w-BN (P63mc), -3% uniaxial strain along [0001] / GGA-PBEsol / calculated E_gap 5.07 eV [lab value: unstrained BN (phase not stated): band gap 6.4 eV (300 K, indirect)]
Au7Ag3Sn2Bi3 (P3m1), at 4.5 GPa / optB88-vdW / cell volume per atom 22.6 Å³ per atom
GeSi₄C₇ (P-6, No. 174) / HSE06@PBE / calculated smallest valence-to-conduction band gap at the same k-point 0.802 eV
Ag3InGa2C3 (P-62m) / GGA-PBE (remark: doubtful) / electronic DOS in a window of about ±0.2 eV centered on the Fermi energy 0.120 states/eV per atom